Calculated properties

LaAlO$_{3}$ in the amorphous state, reaction Al-O + CH3OH → Al-OCH3 + H-O of one molecule with one Al-O bond, at one 1.81 Å bond picked as typical, with the attacked Al bonded to 4 O, and the leaving O to 2 Al and 2 La at angles of 94°, 97° and 158° to the bond, with the molecule beside it, before it reacts
functional: r2SCAN+rVV10
remark: a learned potential made the glass; other bonds change too
distance between the attacked Al and the leaving O: 1.79 angstrom
d(Al–O) between the attacked atom and the O from the molecule: 2.78 angstrom
distance between the O of the molecule and the transferred H: 1.11 angstrom
distance between the leaving-group oxygen and the transferring hydrogen: 3.82 angstrom

Al$_{2}$SiO$_{5}$ in the amorphous state, reaction Al-O + H2 → Al-H + H-O of one molecule with one Al-O bond, for one 1.76 Å Al–O linkage taken as typical, its attacked Al starting with 4 bonds to O and its outgoing O with 3 to Al at 114° and 128° to the linkage, once the molecule has reacted
functional: r2SCAN+rVV10
remark: a learned potential made the glass; the attacked bond doesn't fully break
distance between the attacked Al and the leaving O: 2.02 angstrom
interatomic distance from the attacked Al center to the attacking H of the reacting molecule: 1.67 angstrom
distance between the attacking H of the molecule and the transferred H: 3.49 angstrom
distance between the leaving-group oxygen and the transferring hydrogen: 0.99 angstrom